Simulation summary

V7O13 (P-1) was studied in r2SCAN+U, where its ΔV/V_0 on Li insertion equals 1.6 %, its average lithium insertion voltage equals 2.22 V, its E_hull of the Li-filled phase (that phase excluded from the hull) equals 20 meV atom⁻¹, its lithium atoms accommodated per host formula unit equals 0.5 and its avg. E_bind per interstitial Li atom equals 2.22 eV.